Calculated properties

compound & system & theory & remark & quadrupole coupling constant C_Q of ¹¹⁵In [MHz] & quadrupolar asymmetry \\
\hline
amorphous InGaZnO4 of low density (4.75 g/cm³) & In atom (neighbours O at 2.10, 2.14, 2.27 and 2.44 Å; H at 1.78 Å; nearest metal Ga at 3.27 Å; 1.78 Å from the defect) at an O vacancy holding one H (charge -1; as H on metal; the missing O was bonded to 3 In; nearest metals In at 2.0 Å, In at 2.6 Å, In at 2.9 Å, Zn at 3.1 Å and In at 3.6 Å) & LAK on r2SCAN geometries & such values missed their lab check, which had only other elements; a learned potential made the glass; metals trap two of the electrons, and in HSE06 such forms are almost never as stable as charge +1; the sign means little, as η is near 1 & -318 & 1 \\